Simulation summary

C10H15N5O2 (space group P-1, no. 2) was studied in r2SCAN+rVV10, where its elastic tensor component C11 equals 22.2 GPa, its elastic tensor component C12 equals 6.2 GPa, its elastic tensor component C13 equals 11.6 GPa, its elastic tensor component C22 equals 24.9 GPa, its elastic tensor component C23 equals 7.8 GPa and its elastic tensor component C33 equals 21.2 GPa.
RbSmP4O12 (space group C2/c, no. 15) was studied in r²SCAN, where its elastic tensor component C46 equals 8.3 GPa.
LaAu3Si2 (space group C2/m) was studied in r²SCAN, where its elastic tensor component C11 equals 161 GPa, its elastic tensor component C12 equals 59.1 GPa, its elastic tensor component C13 equals 86.2 GPa, its elastic tensor component C22 equals 142 GPa, its elastic tensor component C23 equals 71.6 GPa and its elastic tensor component C33 equals 144 GPa.
Within r²SCAN, Fe2Ni5Pt4 (space group C2/m, no. 12) is found to have an elastic tensor component C11 of 365 GPa, an elastic tensor component C12 of 184 GPa, an elastic tensor component C13 of 129 GPa, an elastic tensor component C22 of 302 GPa, an elastic tensor component C23 of 189 GPa and an elastic tensor component C33 of 337 GPa.